Simulation summary

Task: estimate the r2SCAN+rVV10 result for GaN, layered hexagonal, buckling suppressed by constraint, Gd dopant on 33.3% of cation sites (in-plane cell vectors of the wurtzite phase's (0001) plane scaled by +2% biaxial strain, one special quasi-random Ga32Gd16N48 cell).
Answer: effective CN of Ga 3.4, mean bond length at Ga sites 1.931 Å, effective CN of Gd 4.3, mean bond length at Gd sites 2.265 Å, effective CN of N 2.9 and mean bond length at N sites 1.977 Å

Q: What does r2SCAN+rVV10 give for gallium-doped tetragonal Hf0.75Zr0.25O2 (space group P42/nmc) with Ga on 12.5% of its cation sites and compensating vacancies on 3.12% of its O sites (fully relaxed, single Hf21Zr7Ga4O62 SQS) (remark: the tetragonal cell is distorted, and is tetragonal only on average)?
A: The effective CN of Ga is 4.4, the mean bond length at Ga sites is 1.912 Å, the effective CN of Hf is 6.6, the mean bond length at Hf sites is 2.129 Å, the effective CN of Zr is 6.7 and the mean bond length at Zr sites is 2.144 Å.

Task: estimate the r2SCAN+rVV10 result for TiO2 in the rutile structure with Ga on 1 of the Ti sites and Li on 1 of the interstitial sites in 16 formula units (most stable of the configurations tested, unstressed, monoclinic Cm) (remark: not checked against measurements; the rutile cell can't hold a distortion that may lower it).
Answer: effective coordination number (ECN) of gallium 6, maximum displacement of gallium atoms from their ideal sites 0.01 Å, maximum displacement of oxygen atoms from their ideal sites 0.15 Å, average distance from Li to its bonded neighbors 1.943 Å, shortest Li–ligand distance 1.818 Å and effective coordination number (ECN) of lithium 5

Q: What does r2SCAN+rVV10 give for calcium and tin co-doped GaN, rocksalt phase, at 25% and 25% of the cation sites, respectively (fully relaxed, single Ga24Ca12Sn12N48 SQS)?
A: The effective CN of Ga is 4.3, the mean bond length at Ga sites is 2.048 Å, the effective CN of Sn is 5.8, the mean bond length at Sn sites is 2.208 Å, the effective CN of Ca is 5.7 and the mean bond length at Ca sites is 2.417 Å.